| compound | functional | remark | refractive index at 633 nm |
|---|---|---|---|
| a-Si₀.₅₁₄B₀.₄₈₆:H (28 at.% H, density 2.081 g/cm³) | r2SCAN with HSE06's shift | a learned potential made the glass; this method failed a lab check: refractive index | 3.432 |
| amorphous Si65N25H10 at 2.243 g/cm³ | r2SCAN with HSE06's shift | a learned potential made the glass; this method failed a lab check: refractive index | 3.262 |